With MACE-MPA-0 (machine-learned potential), we obtain for In$_3$O$_4$Cl (space group No. 123) a V/N of 15.5 Å^3/atom.

Calculations on HfCo (space group Pm-3m) (on the lattice of TiCo) with r²SCAN yield a total magnetic moment per atom of 0.47 μB per atom.

With HSE, we obtain for In2GaAlSbAs3 (space group Pmm2) a computed lowest direct band-gap energy E$_{dir}$ of 0.967 eV.

With GGA-PBEsol, we obtain for Na2PbO2 (space group P212121) a ΔE$_f$ of -1.27 eV per atom.